DFT results

Crystal	Symmetry	Functional	Remark	Energy of mixing from Ga2Se5 and Ga2Te5 in the C2/m structure [meV/atom]
Ga$_{2}$TeSe$_{4}$	C2/m, #12	PET-OMAD-S+D3(BJ) (machine-learned potential)	doubtful: the cell and its end members may not have kept one structure	-59.62